We ran GGA-PBEsol on SiGe5N8 (space group R-3m, rhombohedral) and found that its mean atomic volume is 9.7 Å^3/atom.
When VMo2NbO8 (space group Pmmm) is calculated with GGA-PBE (remark: doubtful: it includes the strain energy of another functional's geometry), the formation energy from the elements is -2.08 eV atom⁻¹.
We ran r²SCAN on the (11-20) surface of Ni2SbAs (space group P-6m2) (9.4 Å film) and found that its mean density of states in a window of roughly ±0.2 eV centred on EF is 0.565 states/eV per atom.
We ran r²SCAN+rVV10 on the (0 0 1) NiCu surface (space group C2/m, monoclinic) (t_film = 4.2 Å) and found that its mean density of states in a window of roughly ±0.2 eV centred on EF is 1.298 states/eV per atom.